Bi3Mn2O7 (P21) by DFT-HSE06 → theoretical bandgap 2.41 eV
CoTaTe4 (Pmn21) by DFT-HSE06 → theoretical bandgap 0.00 eV
ZrPt (Pm-3m) by DFT-r2SCAN → theoretical bandgap 0.00 eV [lab value: ZrPt (Cmcm): band gap = 0 eV (a metal, no gap)]
FeInNpO6 (P42nm) by r²SCAN+U → theoretical bandgap 1.92 eV
Nb3I7Br (Cm) by r²SCAN+rVV10 → theoretical bandgap 0.45 eV
K3AgS2 (R-3c) by r²SCAN+rVV10 → theoretical bandgap 2.71 eV
KPbInF6 (Imma) by DFT-HSE06 → theoretical bandgap 5.11 eV
TiNi5Ge (P4/mmm) by DFT-r2SCAN → theoretical bandgap 0.00 eV